Simulation summary

B-doped rocksalt AlN with 12.5% of the cation sites substituted, relaxed lattice parameters and positions (zero stress), one Al$_{42}$B$_6$N$_{48}$ SQS, no configurational averaging; DFT-PBEsol (remark: the same calculation in r2SCAN+rVV10 missed its lab check); energy relative to the wurtzite-type (B4) structure: 332.0 meV per formula unit